Computed values

DFT (r2SCAN) gives an O atom (bonded to 3 Ga at 1.85 to 2.28 Å) in amorphous oxide of In and Ga in the atomic ratio 1:2 (defect-free, melt-quenched sample 6) (remark: such values missed their lab check; a learned potential made the glass; the sign means little, as η is near 1) a quadrupole coupling C_Q of ¹⁷O of -4.84 MHz and a field-gradient asymmetry η of 0.97.
r2SCAN+rVV10 gives the reaction Hf-N-H* + TiCl4 → Hf-N-TiCl3* + HCl (next cycle's ligand exchange; following N-H* + HfCl4 → N-HfCl3* + HCl and then N-HfCl3* + NH3 → N-HfCl2(NH2)* + HCl and then N-HfCl2(NH2)* + NH3 → N-HfCl(NH2)2* + HCl and then N-HfCl(NH2)2* + NH3 → N-Hf(NH2)3* + HCl; the grafted Hf is bonded to one N and two NH2 of the surface) on β-Si3N4(0001) surface with 6.0 NH2/nm² and 6.0 NH/nm² (cell cross-section 1.50 nm² parallel to the surface) (remark: the saddle covers only a later part of the step; the saddle may be that of another motion) a zero-point correction to the activation barrier (from the start of the path) of -0.16 eV and a zero-point correction to the transition-state energy (relative to the separated reactants) of -0.12 eV.
r2SCAN on r2SCAN+rVV10 geometries predicts that intact adsorbed SiH4 on hydroxylated wurtzite ZnO(0001), with 5.6 bridging OH per nm² (coverage 0.92 per nm²) (remark: the slab has an unscreened polarization field; at best metastable, as a reacted form is lower; a bond of the surface opens) has a shift of the vacuum level by the adsorbate (relative to the adsorbate-free surface) of 1.00 eV.
DD-RSH-CAM predicts that a Si-on-Se substitution in Ge4 S1 Se3 [P-1] (ordered alloy, Wyckoff position 2i, coordinated by 3 Ge at an average distance of 2.57 Å) (remark: a further charge may be stable) has a lowest stable charge of -2 e.
DFT (r2SCAN) gives a N interstitial paired with a N interstitial in α-GaN (charge +1, C1 symmetry, local vibrational mode: the highest of 7, shared by the defect's N and N) a share of the mode's kinetic energy (on one of the defect's two N) of 0.54, a share of the mode's kinetic energy (on the other of the defect's two N) of 0.38, a share of the mode's kinetic energy (on an N 1.40 Å from the defect's N, the higher in share of 2 such) of 0.04, a share of the mode's kinetic energy (on an N 1.40 Å from the defect's N, the lower in share of 2 such) of 0.04 and an angle of the motion from the c axis (for one of the defect's two N) of 46 degrees.
hybrid DFT (HSE06) gives zinc on the hafnium site near the interface of a-HfO2 on a-InGaZn4O7 (at a depth of 5.9 Å in amorphous HfO2 from interface 1, 6-fold coordinated by O) (remark: one site in one model; shallow levels aren't counted; includes a wider rearrangement of the stack) a stable charge with the Fermi level at the VBM of amorphous InGaZn4O7 of 0.00 e and a stable charge with the Fermi level at the CBM of amorphous InGaZn4O7 of -2 e.
LC-ωPBE-D3(BJ)/SMD//B3LYP-D4 predicts that the aqueous cleavage of the Al-As bond of Al(OH)2(H2O)-AsH2 (a cluster model of AlAs) by water (3 further explicit waters, in pure water, hydrolysis) (remark: this method missed its lab check; in ωB97M-V/SMD it lies below a neighboring minimum, so is no barrier from that side; includes the metal's uptake of water; the metal may hold too few waters) has a Gibbs energy of the second transition state relative to the separated reactants (H transfer, 25 °C) of 7.0 kJ/mol.
HISS gives a substitutional O dopant in cubic diamond (C) (net spin moment: 1 μB for charge -1, 0 μB for charge -2) (remark: such values missed their lab check) a relaxation energy (charge -1, from the geometry of charge -2) of 0.22 eV, a Huang Rhys factor (charge -1, from the geometry of charge -2) of 3.2, an effective phonon energy (charge -1, along the -1/-2 configuration coordinate) of 67 meV, a relaxation energy (charge -2, from the geometry of charge -1) of 0.23 eV, a Huang Rhys factor (charge -2, from the geometry of charge -1) of 3.6 and an effective phonon energy (charge -2, along the -1/-2 configuration coordinate) of 65 meV.
HSE06 on r2SCAN geometries gives an O atom (bonded to 2 Ga and 1 Zn; 3.91 Å from the defect) at an O vacancy (charge +2; the missing O was bonded to 2 Ga and 1 Zn; nearest metals Ga at 1.9 Å, Ga at 2.0 Å, Zn at 2.0 Å, Zn at 3.2 Å and Ga at 3.3 Å) in amorphous Ga-Zn oxide (Ga:Zn = 2:1) (remark: such values missed their lab check; a learned potential made the glass; includes a lasting rearrangement of the glass) a quadrupole coupling C_Q of ¹⁷O of 5.94 MHz.
DFT (r2SCAN) gives an O vacancy paired with a P-on-Si substitution in Hf1 O4 Si1 [I4_1/amd] (charge state -3) a Bader charge of Hf (one atom 3.9 Å from the defect's centre) of 2.67 e, a Bader charge of Hf (one atom 4.0 Å from the defect's centre) of 2.66 e and a Bader charge of O (one atom 4.8 Å from the defect's centre) of -1.50 e.
HSE06 on r2SCAN geometries predicts that an O atom (bonded to 1 Ga and 2 Zn at 1.86 to 1.89 Å) in amorphous In-Ga-Zn oxide (In:Ga:Zn = 1:3:6) (defect-free, quenched sample 8) (remark: such values missed their lab check; a learned potential made the glass) has a quadrupole coupling C_Q of ¹⁷O of 5.01 MHz.
rev-vdW-DF2 gives CH2CCH(ads) on the mixed Mo–Si termination of tetragonal MoSi2(110) a net Bader charge on the adsorbate of -1.74 e, a work function change on adsorption (one adsorbate per 1.25 nm²) of -0.14 eV and a highest harmonic wavenumber of the adsorbate of 3069 cm-1.
HSE06-D3(BJ)//r2SCAN+rVV10 predicts that the reaction In(CH3)2* → InCH3* + CH3* (decomposition of an adsorbed fragment; the group's CH3 moves to a surface In atom that is three or more bonds from its site, and its In atom bonds to a surface In atom that is bonded to its site) at two bonded surface atoms (In-CH3 and As-In(CH3)2) on otherwise adsorbate-free InAs(110) surface (cell cross-section 1.57 nm² parallel to the surface) (remark: not checked against measurements) has a reaction energy of 0.41 eV and a reaction energy (to the product, at the best site found) of 0.16 eV.
HSE06 on r2SCAN geometries gives an O atom (bonded to 4 In; 2.80 Å from the defect) at interstitial H (charge -1; as H on metal; nearest metals In at 2.0 Å, In at 2.1 Å, In at 2.4 Å, In at 2.8 Å and In at 3.3 Å) in amorphous In2O3 (remark: such values missed their lab check; a learned potential made the glass; usually not the lowest form at this charge) a quadrupole coupling C_Q of ¹⁷O of -2.98 MHz.
HSE06 (partly with r2SCAN force constants) + T-matrix gives a Ge-on-Sn substitution in rutile SnO2 [P4_2/mnm] (neutral charge state) (remark: not checked against measurements) a lowest resonant phonon-scattering frequency (sharp or broad, from the scattering phase shifts) of 4.2 THz.
RPBE//r2SCAN+rVV10 gives the etch step (*O)SiF3 + HF(g) + NH3(g) → *OH + NH3(g) + SiF4(g) (HF breaking the last Si-O back bond, with NH3 as the proton's relay) on low-cristobalite SiO2(101) carrying 4.9 single silanol (≡Si–OH) sites per nm² (computational cell spanning 1.63 nm² in the surface plane) (remark: not checked against measurements) a reaction energy (from the separated reactants to the separated products) of -0.26 eV, a reaction energy (from the separated reactants to the separated products, at the best site found) of -0.26 eV, a reaction energy (from the separated reactants to the adsorbed products, before desorption) of -0.52 eV and a desorption energy of both gaseous products of 0.25 eV.